CuAu-I ordered As2GaIn, Ru_Ga, In and Ga in alternate (001) planes (the real alloy is mostly random), charge +1, atom: As with 1 Ru at 2.37 Å, 1 Ga at 2.53 Å and 2 In at 2.67 Å, 2.4 Å from the defect
functional: DFT (r2SCAN)
ground-state Bader charge of As: -0.49 e
defect-induced change in the Bader charge on arsenic: 0.20 e